Calculated properties

| crystal | space group | case | functional | remark | surface energy per unit area [J/m2] | lab value |
|---|---|---|---|---|---|---|
| yttrium oxide Y₂O₃ | R3̄c, #167 | (0001) surface plane, d_slab = 12.5 Å | DFT (PBEsol) | - | 1.52 | Y2O3 (cubic, Ia-3): mean surface energy 1.66 J/m² (surface enthalpy) |
| CdMgSSe | R3m, #160 | (112̄0) surface plane, d_slab = 4.2 Å | SevenNet-l3i5+D3(BJ) (machine-learned potential) | - | 0.53 | - |
| gallium sulfide Ga₂S₃ | Imm2, #44 | (100) surface plane, d_slab = 9.1 Å | PBEsol+D3 | doubtful: it includes the strain energy of another functional's geometry | 0.69 | - |
| zirconium titanium silicide ZrTiSi₂ | Pmn2₁, #31 | (010) surface plane, d_slab = 6.8 Å | r2SCAN meta-GGA | - | 2.50 | - |
| CsAsF6 | R-3 | (11-20) surface, 11.1 Å film | MS2 | doubtful: it includes the strain energy of another functional's geometry | 0.08 | - |
| AlAs₃GaIn₂P | Cm, #8 | (010) surface plane, d_slab = 6.2 Å | PET-MAD-S 1.6 (machine-learned potential) | - | 0.73 | - |
| β-AgMgSb | - | (100) surface plane, d_slab = 4.5 Å | DFT (PBE) | - | 0.36 | - |
| intermetallic TaNb | Cmmm, #65 | (010) surface plane, d_slab = 18.6 Å | r2SCAN meta-GGA | doubtful: it includes the strain energy of another functional's geometry | 2.36 | - |
| intermetallic WMo | Cmmm, #65 | (100) surface plane, d_slab = 4.7 Å | PET-OMAD-S (machine-learned potential) | - | 3.94 | - |
| silver aluminum telluride AgAlTe₂ | R3̄m, #166 | (112̄0) surface plane, d_slab = 8.2 Å | DFT (PBE) | - | -0.01 | - |
| zirconium titanium nitride ZrTiN | Pmn2₁, #31 | (100) surface plane, d_slab = 6.4 Å | PET-MAD-S 1.6 (machine-learned potential) | - | 2.46 | - |
| intermetallic Au₂AgSn | Cmcm, #63 | (001) surface plane, d_slab = 7.4 Å | optB88-vdW | doubtful: it includes the strain energy of another functional's geometry | 0.59 | - |